{"formula": "AlTi5ZrAs2", "sg": "Amm2, orthorhombic", "case": "at the lattice parameters of Hf5ZrAlAs2", "xc": "r2SCAN+SOC", "electronic DOS in a window of about ±0.2 eV centered on the Fermi energy [states/eV per atom]": 0.477}
{"formula": "Cu2AuNi3", "sg": "P6/mmm, hexagonal", "xc": "r²SCAN", "electronic DOS in a window of about ±0.2 eV centered on the Fermi energy [states/eV per atom]": 0.844, "spin polarization near the Fermi level [%]": -62.67, "largest on-site spin moment [Bohr magnetons]": 0.480}
{"formula": "CuGePSe", "sg": "R3m", "case": "+1.5% biaxial strain in the (10-10) plane", "xc": "LDA", "electronic DOS in a window of about ±0.2 eV centered on the Fermi energy [states/eV per atom]": 0.190, "Fermi-surface average of v_F [10⁵ m/s]": 4.029}
{"formula": "Nb2Si2CGe3", "sg": "Cmm2", "xc": "MS-B86bl", "electronic DOS in a window of about ±0.2 eV centered on the Fermi energy [states/eV per atom]": 0.582}
{"formula": "Pb7Gd3", "sg": "Cmmm, orthorhombic", "xc": "HSE06", "electronic DOS in a window of about ±0.2 eV centered on the Fermi energy [states/eV per atom]": 0.382, "spin polarization near the Fermi level [%]": -0.47, "largest on-site spin moment [Bohr magnetons]": 7.185}
{"formula": "ZrTi2Se4Te2", "sg": "P-3m1, trigonal", "xc": "rev-vdW-DF2", "electronic DOS in a window of about ±0.2 eV centered on the Fermi energy [states/eV per atom]": 0.336}
{"formula": "Pb3Sn5Si2", "sg": "Imm2, orthorhombic", "case": "at the lattice parameters of Sn5Ge3Si2", "xc": "PBEsol", "electronic DOS in a window of about ±0.2 eV centered on the Fermi energy [states/eV per atom]": 0.108}
{"formula": "FeWV6", "sg": "P4/mmm, tetragonal", "xc": "PBEsol", "electronic DOS in a window of about ±0.2 eV centered on the Fermi energy [states/eV per atom]": 0.995}
{"formula": "Ag6ZnGa", "sg": "P-6m2", "case": "at 6 GPa", "xc": "r2SCAN+D3(BJ)", "remark": "doubtful: the k-mesh, or the interpolation on it, may be too coarse", "electronic DOS in a window of about ±0.2 eV centered on the Fermi energy [states/eV per atom]": 0.269}
{"formula": "Mo3Co2Ni", "sg": "P-6m2", "xc": "PBEsol", "electronic DOS in a window of about ±0.2 eV centered on the Fermi energy [states/eV per atom]": 1.056, "spin polarization near the Fermi level [%]": -9.41, "largest on-site spin moment [Bohr magnetons]": 0.485}
{"formula": "InCr", "sg": "P4/nmm, tetragonal", "xc": "LDA", "remark": "not the ground state; doubtful", "electronic DOS in a window of about ±0.2 eV centered on the Fermi energy [states/eV per atom]": 0.999, "Fermi-surface average of v_F [10⁵ m/s]": 3.502}
{"formula": "Mn5CoPd3Pt", "sg": "P4mm", "xc": "r²SCAN", "electronic DOS in a window of about ±0.2 eV centered on the Fermi energy [states/eV per atom]": 0.250, "spin polarization near the Fermi level [%]": 0.23, "largest on-site spin moment [Bohr magnetons]": 4.221}
{"formula": "Co2NpGe2", "sg": "I4/mmm, tetragonal", "xc": "HISS", "remark": "doubtful: the cells may be in different spin or electronic states, so their differences needn't come from the stated change", "electronic DOS in a window of about ±0.2 eV centered on the Fermi energy [states/eV per atom]": 0.231, "spin polarization near the Fermi level [%]": 49.76, "largest on-site spin moment [Bohr magnetons]": 3.232}
{"formula": "W2CoPt2Si4", "sg": "P3m1", "case": "on the lattice of W2CoNi2Si4", "xc": "r²SCAN", "electronic DOS in a window of about ±0.2 eV centered on the Fermi energy [states/eV per atom]": 0.368}
{"formula": "titanium disulphide", "sg": "R-3m, rhombohedral", "xc": "LDA", "electronic DOS in a window of about ±0.2 eV centered on the Fermi energy [states/eV per atom]": 0.165, "Fermi-surface average of v_F [10⁵ m/s]": 2.910}
{"formula": "NiTaTiGe5", "sg": "P4/mmm, tetragonal", "xc": "vdW-DF", "electronic DOS in a window of about ±0.2 eV centered on the Fermi energy [states/eV per atom]": 0.573}